Calculated properties

monoclinic ZnWO4 | r2SCAN+U | incompressibility 162 GPa; vs expt.: bulk modulus 145 GPa (wolframite)